Relaxed structures from a DFT study of Cu on Ga's site at the Ga core of the perfect 60° dislocation in GaAs (F-43m)

They can include metastable forms and reference structures, such as a clean host or a free molecule. Learned potentials proposed many of the starting structures, and made any amorphous part.

The defect in the dipole's cell (As288CuGa287, charge -1, net moment 1 μB), relaxed in r2SCAN:
576
Lattice="18.9511 -19.7375 -0.8986 22.6495 19.7375 0.508 0 0 16.0337" pbc="T T T"
As 24.935 -0.317 -0.209
As 23.053 -3.652 0.01
Ga 18.341 -2.876 -0.002
Ga 25.376 -2.777 0.018
Ga 23.203 -6.13 0.14
As 16.103 -3.752 0.085
As 20.643 -16.857 0.21
Ga 23.023 -16.022 0.206
As 23.19 -13.554 0.236
As 25.61 -10.267 0.231
Ga 20.936 -9.434 0.222
As 20.891 -6.967 0.162
As 27.964 -6.909 0.207
Ga 16.269 -6.193 0.222
As 30.333 -3.423 0.195
Ga 16.115 -16.036 0.268
As 16.275 -13.579 0.327
Ga 25.554 -12.758 0.252
Ga 18.579 -12.734 0.265
As 18.63 -10.275 0.266
Ga 27.957 -9.426 0.27
Ga 30.306 -5.97 0.272
Ga 14.065 -9.483 0.385
As 14.012 -7.06 0.389
Ga 11.646 -3.023 0.414
As 11.139 -0.648 0.38
As 11.781 -10.294 0.511
Ga 32.856 -2.742 0.492
Ga 9.473 -6.373 0.62
As 7.16 -7.054 0.724
As 9.471 -3.99 0.743
As 40.424 -0.435 0.663
As 33.486 -0.318 0.729
Ga 35.895 0.442 0.69
As 36.454 2.866 0.838
Ga 5.169 -2.857 0.875
Ga 1.194 0.443 1.047
Ga 32.111 3.957 1.006
Ga 34.434 7.036 0.96
As 5.708 -0.439 1.072
Ga 8.134 0.331 1.065
As 8.822 2.744 1.138
As 32.122 6.348 1.06
As 29.881 3.09 1.15
Ga 27.555 7.063 1.234
Ga 29.81 10.274 1.163
Ga 11.359 3.453 1.266
As 11.315 6.005 1.251
As 25.308 6.177 1.348
Ga 13.653 6.925 1.327
As 13.659 9.445 1.276
As 27.519 9.487 1.256
Ga 16.004 10.273 1.349
Ga 25.331 13.587 1.34
Ga 25.458 3.721 1.366
As 18.406 6.152 1.409
Ga 20.714 6.98 1.403
As 20.669 9.443 1.376
Ga 22.974 10.279 1.351
As 23.028 12.737 1.38
As 16.065 12.76 1.354
Ga 18.424 13.557 1.397
As 25.503 16.041 1.419
As 14.448 -0.543 1.544
As 16.254 2.835 1.464
As 23.208 2.867 1.511
Ga 18.559 3.685 1.493
As 18.62 16.022 1.458
Ga 20.993 16.864 1.466
As 28.258 -0.392 1.725
Ga 16.679 0.387 1.67
Ga 23.64 0.421 1.711
As 21.371 -0.429 1.753
As 19.529 -3.708 2.023
Ga 21.808 -2.866 1.983
As 26.629 -3.639 2.063
Ga 14.935 -2.928 2.071
Ga 30.23 0.87 2.069
Ga 19.532 -16.02 2.221
Ga 22.039 -12.727 2.24
As 22.095 -10.261 2.228
Ga 24.426 -9.44 2.223
As 17.426 -7.009 2.226
As 24.396 -6.964 2.16
Ga 19.705 -6.162 2.158
Ga 26.722 -6.114 2.184
Ga 28.977 -2.718 2.154
As 17.196 -16.882 2.258
As 19.709 -13.56 2.262
Ga 15.176 -12.73 2.345
As 29.12 -10.313 2.294
Ga 17.484 -9.456 2.275
As 31.478 -6.884 2.307
As 15.199 -10.294 2.374
Ga 12.87 -6.267 2.411
As 12.752 -3.854 2.397
Ga 10.635 -9.525 2.538
Ga 33.854 -6.118 2.454
As 34.013 -3.635 2.502
As 10.613 -7.126 2.597
Ga 36.446 -2.862 2.567
As 36.963 -0.43 2.682
Ga 39.344 0.421 2.675
Ga 6.074 -6.21 2.753
Ga 8.461 -3.096 2.79
Ga 32.544 0.722 2.777
As 6.159 -3.777 2.853
Ga 35.448 3.784 2.861
As 35.535 6.208 2.942
As 2.269 -0.414 3.045
As 33.158 3.079 2.977
As 9.048 -0.728 3.092
Ga 4.647 0.438 3.075
As 5.203 2.866 3.106
Ga 7.652 3.623 3.137
Ga 30.987 7.108 3.087
As 30.962 9.512 3.145
Ga 28.747 3.894 3.163
As 7.76 6.116 3.162
As 28.71 6.305 3.226
Ga 10.14 6.896 3.234
As 12.668 2.706 3.309
As 24.112 9.452 3.346
Ga 12.49 10.325 3.258
Ga 26.393 10.301 3.276
As 26.426 12.739 3.326
Ga 13.149 0.235 3.427
As 26.59 2.89 3.399
Ga 14.991 3.636 3.425
As 14.879 6.122 3.356
As 21.881 6.161 3.414
Ga 17.208 6.966 3.399
Ga 24.163 6.999 3.357
As 17.18 9.443 3.362
Ga 19.51 10.263 3.381
As 19.572 12.729 3.398
Ga 21.901 13.564 3.394
Ga 24.432 16.89 3.439
As 19.766 2.861 3.525
Ga 22.042 3.704 3.494
As 22.097 16.023 3.459
As 17.904 -0.443 3.722
Ga 20.167 0.415 3.716
Ga 27.084 0.467 3.684
As 24.838 -0.425 3.777
As 23.024 -3.701 4.019
Ga 18.343 -2.876 4.006
Ga 25.334 -2.859 4.014
Ga 23.186 -6.162 4.148
As 16.105 -3.751 4.093
As 20.642 -16.857 4.217
Ga 23.022 -16.022 4.214
As 23.189 -13.554 4.244
As 25.609 -10.268 4.238
Ga 20.928 -9.447 4.23
As 20.878 -6.987 4.17
As 27.963 -6.913 4.214
Ga 16.271 -6.192 4.23
As 30.353 -3.446 4.211
Ga 16.115 -16.037 4.276
As 16.273 -13.581 4.334
Ga 25.554 -12.759 4.259
Ga 18.576 -12.739 4.274
As 18.624 -10.283 4.274
Ga 27.956 -9.43 4.279
Ga 30.309 -5.989 4.287
Ga 14.068 -9.481 4.394
As 14.014 -7.058 4.397
Ga 11.646 -3.022 4.422
As 11.14 -0.647 4.388
As 11.784 -10.291 4.519
Ga 32.876 -2.743 4.506
Ga 9.474 -6.372 4.628
As 7.161 -7.052 4.733
As 40.423 -0.435 4.67
As 33.496 -0.318 4.739
Ga 35.903 0.442 4.699
As 9.471 -3.989 4.752
As 36.454 2.867 4.845
Ga 5.17 -2.857 4.883
Ga 32.128 3.963 5.015
Ga 34.438 7.039 4.968
As 5.708 -0.439 5.081
Ga 8.134 0.331 5.074
Ga 1.194 0.443 5.055
As 8.821 2.744 5.146
As 32.126 6.354 5.068
As 29.892 3.108 5.155
Ga 27.559 7.07 5.247
Ga 29.812 10.276 5.172
Ga 11.358 3.453 5.274
As 11.315 6.004 5.259
Ga 13.652 6.924 5.335
As 13.658 9.445 5.284
As 27.52 9.492 5.266
Ga 25.332 13.587 5.348
Ga 25.456 3.724 5.402
As 18.406 6.152 5.418
As 25.314 6.176 5.356
Ga 20.713 6.981 5.413
As 20.67 9.443 5.385
Ga 16.003 10.272 5.357
Ga 22.975 10.277 5.359
As 23.029 12.736 5.388
As 16.065 12.76 5.362
Ga 18.425 13.558 5.405
As 25.503 16.04 5.427
As 16.254 2.835 5.473
As 23.214 2.858 5.513
Ga 18.558 3.686 5.503
As 18.621 16.022 5.464
Ga 20.994 16.865 5.473
As 14.448 -0.543 5.553
Ga 16.679 0.386 5.679
Ga 23.636 0.417 5.738
As 21.372 -0.437 5.761
As 28.276 -0.365 5.785
As 19.525 -3.713 6.033
Ga 21.803 -2.878 5.993
As 26.612 -3.652 6.072
Ga 14.936 -2.928 6.079
Ga 28.961 -2.766 6.136
Ga 30.262 0.902 6.081
Ga 19.532 -16.021 6.23
Ga 22.038 -12.73 6.249
As 22.094 -10.265 6.237
Ga 24.425 -9.446 6.233
As 17.423 -7.012 6.235
As 24.393 -6.972 6.169
Ga 19.702 -6.167 6.167
Ga 26.722 -6.129 6.194
As 17.196 -16.882 6.267
As 19.708 -13.562 6.27
As 29.119 -10.315 6.302
Ga 17.483 -9.458 6.284
As 31.481 -6.893 6.32
Ga 15.177 -12.73 6.354
As 15.199 -10.295 6.383
Ga 12.871 -6.267 6.419
As 12.753 -3.853 6.405
Ga 10.637 -9.524 6.547
Ga 33.857 -6.123 6.463
As 34.02 -3.639 6.515
As 10.614 -7.125 6.605
Ga 36.452 -2.864 6.577
As 36.968 -0.431 6.692
Ga 39.348 0.421 6.684
Ga 6.074 -6.209 6.762
Ga 8.462 -3.095 6.799
Ga 32.566 0.727 6.79
As 6.159 -3.777 6.862
Ga 35.455 3.786 6.87
As 33.166 3.084 6.989
As 35.536 6.21 6.952
As 9.048 -0.727 7.101
As 2.269 -0.414 7.053
Ga 4.647 0.438 7.083
As 5.202 2.866 7.114
Ga 7.651 3.623 7.145
Ga 30.991 7.11 7.097
Ga 28.757 3.897 7.18
As 7.759 6.115 7.17
As 28.713 6.307 7.236
Ga 10.139 6.894 7.242
As 30.963 9.513 7.154
As 12.668 2.706 7.317
Ga 12.491 10.318 7.269
Ga 26.393 10.303 7.286
As 26.426 12.74 7.336
Ga 13.15 0.235 7.436
As 26.595 2.906 7.428
Ga 14.99 3.635 7.433
As 14.879 6.121 7.363
As 21.884 6.156 7.421
Ga 17.207 6.965 7.407
Ga 24.166 6.996 7.367
As 17.18 9.443 7.37
As 24.113 9.45 7.354
Ga 19.51 10.264 7.388
As 19.573 12.73 7.405
Ga 21.902 13.564 7.401
Ga 24.432 16.889 7.447
As 19.77 2.858 7.531
Ga 22.049 3.698 7.503
As 22.098 16.023 7.466
As 17.904 -0.444 7.731
Ga 20.168 0.41 7.725
Ga 27.056 0.49 7.735
As 24.829 -0.431 7.795
As 23.022 -3.704 8.03
Ga 18.341 -2.878 8.016
Ga 25.332 -2.865 8.034
As 16.104 -3.753 8.102
As 20.642 -16.858 8.226
Ga 23.022 -16.023 8.223
As 25.608 -10.27 8.248
Ga 20.928 -9.448 8.239
As 20.877 -6.988 8.18
As 27.961 -6.917 8.225
Ga 16.269 -6.193 8.239
Ga 23.185 -6.166 8.158
As 30.344 -3.44 8.211
Ga 16.116 -16.037 8.285
As 16.273 -13.582 8.344
As 23.188 -13.555 8.253
Ga 25.553 -12.761 8.269
Ga 18.576 -12.739 8.283
As 18.623 -10.283 8.283
Ga 27.956 -9.434 8.288
Ga 30.306 -5.992 8.291
Ga 14.067 -9.482 8.403
As 14.013 -7.059 8.406
Ga 11.647 -3.022 8.431
As 11.14 -0.647 8.397
As 11.783 -10.291 8.528
Ga 32.879 -2.742 8.511
Ga 9.474 -6.372 8.637
As 7.162 -7.052 8.741
As 40.425 -0.435 8.679
Ga 35.908 0.441 8.709
As 9.472 -3.989 8.76
As 33.501 -0.319 8.752
Ga 5.169 -2.857 8.892
As 36.455 2.867 8.856
Ga 32.13 3.963 9.028
Ga 34.439 7.039 8.978
As 5.707 -0.439 9.089
Ga 8.133 0.331 9.082
Ga 1.195 0.443 9.063
As 32.127 6.354 9.078
As 8.82 2.744 9.155
As 29.895 3.109 9.17
Ga 29.812 10.276 9.181
Ga 11.358 3.452 9.283
As 11.314 6.003 9.268
Ga 13.653 6.921 9.344
Ga 27.559 7.069 9.26
As 13.66 9.44 9.293
As 27.521 9.492 9.274
Ga 25.457 3.728 9.44
As 18.406 6.151 9.424
As 25.313 6.178 9.369
Ga 20.713 6.98 9.419
As 20.669 9.443 9.392
Ga 16.004 10.27 9.366
Ga 22.974 10.279 9.365
As 23.028 12.737 9.395
As 16.068 12.757 9.371
Ga 18.427 13.556 9.413
Ga 25.332 13.587 9.357
As 25.503 16.041 9.436
As 16.254 2.834 9.48
As 23.214 2.857 9.525
Ga 18.559 3.684 9.51
As 18.625 16.021 9.474
Ga 20.997 16.864 9.482
As 14.45 -0.543 9.562
Ga 16.681 0.386 9.688
As 21.372 -0.437 9.772
As 28.272 -0.361 9.789
Ga 23.635 0.418 9.766
As 19.525 -3.713 10.042
Ga 21.803 -2.877 10.006
As 26.611 -3.65 10.087
Ga 14.936 -2.929 10.088
Ga 28.96 -2.765 10.142
Ga 30.262 0.899 10.09
Ga 19.532 -16.021 10.239
As 22.094 -10.264 10.246
Ga 24.425 -9.446 10.242
As 17.423 -7.012 10.244
As 24.393 -6.971 10.179
Ga 19.701 -6.167 10.176
Ga 26.722 -6.127 10.206
As 17.197 -16.883 10.276
As 19.708 -13.562 10.279
Ga 22.038 -12.73 10.258
As 29.119 -10.315 10.313
Ga 17.483 -9.458 10.293
As 31.482 -6.894 10.324
Ga 15.176 -12.731 10.363
As 15.198 -10.296 10.392
Ga 12.871 -6.267 10.428
As 12.753 -3.854 10.414
Ga 33.857 -6.123 10.47
As 34.021 -3.64 10.521
Ga 10.636 -9.525 10.555
As 10.614 -7.126 10.614
Ga 36.453 -2.864 10.584
As 36.97 -0.432 10.701
Ga 39.349 0.42 10.693
Ga 6.074 -6.21 10.77
Ga 8.461 -3.096 10.807
Ga 32.565 0.724 10.802
As 6.159 -3.777 10.871
Ga 35.453 3.785 10.881
As 33.164 3.082 11.002
As 35.535 6.209 10.961
As 9.048 -0.728 11.109
As 2.268 -0.413 11.063
Ga 4.647 0.438 11.092
As 5.202 2.866 11.124
Ga 30.988 7.108 11.107
Ga 7.651 3.623 11.154
Ga 28.752 3.893 11.199
As 7.759 6.115 11.18
As 28.711 6.305 11.247
As 30.963 9.512 11.163
As 12.668 2.705 11.325
Ga 10.139 6.894 11.252
Ga 12.491 10.318 11.275
Ga 26.393 10.301 11.296
As 26.426 12.739 11.344
Ga 13.149 0.234 11.444
Ga 14.991 3.635 11.441
As 14.879 6.121 11.373
As 21.881 6.159 11.427
Ga 17.208 6.964 11.416
Ga 24.16 7.005 11.374
As 17.181 9.442 11.379
As 24.111 9.456 11.361
Ga 19.51 10.262 11.397
As 19.573 12.729 11.415
Ga 21.902 13.564 11.41
As 19.767 2.859 11.538
As 26.593 2.896 11.453
Ga 22.045 3.701 11.514
As 22.098 16.023 11.476
Ga 24.432 16.89 11.456
As 17.908 -0.443 11.741
Ga 20.173 0.413 11.739
As 24.837 -0.418 11.814
Ga 27.085 0.473 11.78
As 23.024 -3.698 12.04
Ga 18.342 -2.877 12.025
As 16.105 -3.752 12.111
Ga 25.332 -2.852 12.051
As 20.642 -16.857 12.235
Ga 23.023 -16.022 12.232
Ga 20.928 -9.446 12.248
As 20.878 -6.986 12.188
As 27.963 -6.911 12.236
Ga 16.27 -6.193 12.248
Ga 23.186 -6.159 12.167
As 30.351 -3.447 12.211
Ga 16.115 -16.038 12.294
As 23.189 -13.554 12.262
Ga 25.554 -12.759 12.278
Ga 18.577 -12.739 12.291
As 18.624 -10.283 12.292
As 25.608 -10.267 12.258
Ga 27.955 -9.429 12.298
Ga 30.31 -5.989 12.295
As 16.273 -13.582 12.352
Ga 14.066 -9.483 12.412
As 14.013 -7.06 12.415
Ga 11.646 -3.022 12.439
As 11.139 -0.647 12.405
As 11.781 -10.294 12.537
Ga 32.877 -2.74 12.515
Ga 9.473 -6.373 12.645
As 40.424 -0.435 12.689
Ga 35.904 0.439 12.716
As 7.161 -7.053 12.75
As 9.471 -3.989 12.769
As 33.501 -0.319 12.763
Ga 5.169 -2.857 12.901
As 36.454 2.865 12.865
Ga 32.12 3.957 13.041
Ga 34.435 7.036 12.988
As 5.707 -0.439 13.098
Ga 8.134 0.331 13.09
Ga 1.194 0.443 13.073
As 32.122 6.348 13.088
As 8.821 2.744 13.163
As 29.889 3.092 13.181
Ga 29.811 10.275 13.189
Ga 11.358 3.453 13.291
As 11.315 6.004 13.276
Ga 27.558 7.065 13.273
As 13.659 9.444 13.302
As 27.521 9.489 13.284
As 18.406 6.151 13.433
As 25.306 6.19 13.372
Ga 13.653 6.924 13.353
Ga 20.714 6.98 13.429
As 20.669 9.443 13.401
Ga 16.004 10.271 13.374
Ga 22.974 10.279 13.375
As 23.028 12.737 13.405
As 16.066 12.759 13.38
Ga 18.425 13.557 13.422
Ga 25.331 13.587 13.365
As 25.503 16.041 13.445
As 16.253 2.834 13.489
As 23.214 2.864 13.525
Ga 18.558 3.684 13.519
Ga 25.461 3.744 13.47
As 18.622 16.022 13.484
Ga 20.994 16.864 13.491
As 14.447 -0.544 13.569
Ga 16.678 0.385 13.695
As 21.386 -0.424 13.783
As 28.245 -0.355 13.837
Ga 23.662 0.428 13.804
Ga 21.808 -2.862 14.015
Ga 30.236 0.85 14.046
As 19.53 -3.706 14.051
As 26.623 -3.632 14.093
Ga 14.934 -2.93 14.096
Ga 28.968 -2.716 14.121
Ga 19.532 -16.02 14.248
As 24.397 -6.961 14.187
Ga 19.706 -6.16 14.184
Ga 26.723 -6.111 14.215
As 17.196 -16.882 14.285
As 19.709 -13.56 14.288
Ga 22.039 -12.727 14.267
As 22.096 -10.26 14.254
As 29.12 -10.313 14.32
Ga 17.484 -9.455 14.301
Ga 24.426 -9.439 14.252
As 17.426 -7.009 14.253
As 31.478 -6.886 14.335
Ga 15.176 -12.731 14.371
As 15.2 -10.295 14.4
Ga 12.868 -6.27 14.437
As 12.751 -3.856 14.422
Ga 33.855 -6.119 14.479
As 34.014 -3.636 14.531
Ga 10.63 -9.532 14.564
As 10.61 -7.131 14.622
Ga 36.446 -2.863 14.594
As 36.966 -0.432 14.711
Ga 39.346 0.42 14.702
Ga 6.073 -6.21 14.778
Ga 8.461 -3.096 14.815
Ga 32.529 0.72 14.803
As 6.158 -3.777 14.879
Ga 35.447 3.782 14.888
As 33.16 3.073 15.009
As 35.535 6.207 14.969
As 9.048 -0.728 15.117
As 2.269 -0.414 15.071
Ga 4.647 0.438 15.1
As 5.203 2.866 15.132
Ga 30.975 7.092 15.114
Ga 7.652 3.623 15.162
Ga 28.703 3.836 15.198
As 7.76 6.116 15.187
As 30.955 9.5 15.17
As 12.668 2.706 15.334
As 28.699 6.268 15.254
Ga 10.14 6.896 15.259
Ga 12.49 10.325 15.285
Ga 26.393 10.303 15.303
As 26.548 2.8 15.431
Ga 14.99 3.636 15.45
As 14.879 6.122 15.381
As 21.882 6.158 15.437
Ga 17.208 6.965 15.424
Ga 24.162 7.004 15.385
As 17.18 9.443 15.388
As 24.111 9.455 15.372
Ga 19.51 10.263 15.405
As 19.572 12.729 15.423
As 26.425 12.74 15.352
Ga 21.901 13.564 15.419
Ga 13.149 0.235 15.452
As 19.768 2.86 15.548
Ga 22.048 3.698 15.518
As 22.097 16.023 15.485
Ga 24.431 16.89 15.465
As 17.902 -0.443 15.747
Ga 20.167 0.412 15.741
Cu 27.15 0.505 15.767
